* bare TiN(100), C atom (bonded to H, C and N; 4.3 Å above the adsorbate-free surface's top heavy atom) of intact adsorbed imidazole, coverage 0.86 per nm²: r²SCAN ΔSCF on r²SCAN+rVV10 geometries (remark: not checked against measurements) initial-state part of the C 1s shift (relative to C bonded to H, C and N in gaseous imidazole, 1.37 and 1.37 Å from its heavy neighbours, after adding the adsorbate-free surface's work function) 1.17 eV